Simulation summary

compound & symmetry & theory & magnetization M [μ_B/atom] \\
\hline
K2Pd & I4/mmm & r2SCAN meta-GGA & 0.00 \\
BaSn & Cmcm & r2SCAN meta-GGA & 0.00 \\
rhombohedral Al$_7$Sb$_9$ & R3m, no. 160 & r²SCAN+rVV10 & 0.00 \\
orthorhombic NaMgBr$_3$ & Pnma, no. 62 & r2SCAN meta-GGA & 0.00 \\